B3LYP-D4/C-PCM predicts that aqueous HF + H$_3$O⁺ + Sc(OH)F(H$_2$O)-NHSc(OH)$_2$(H$_2$O) (ScN cluster model), intermediate of Sc-N bond cleavage (3 further explicit waters, etchant at 1 mol/L, its parts already together, a path on which the metal first binds the new group; at this point: with the bond whole and a new group other than water on the metal) has a Sc(central)–N(leaving) bond length of 2.183 Å.